| crystal | space group | system | method | electron affinity [eV] |
|---|---|---|---|---|
| C4H16I4N2O2Pb | P21/c | (001) surface, ending in H over HI, from the bulk band edges | r2SCAN+rVV10 | 3.18 |
| Cs2ReO3Cl3 | Pnma | (001) surface plane, CsOCl2-terminated, with Cs beneath, from the bulk band edges | DFT-HSE06 | 3.15 |
| ZrOS | P213 | (111) surface plane, terminated by 3 O, with Zr beneath, from the bulk band edges | DFT-r2SCAN | 3.49 |
| InGaAlSb3 | Imm2 | (001) surface plane, In-terminated, with Sb and Al beneath, from the bulk band edges | r2SCAN+rVV10 | 3.55 |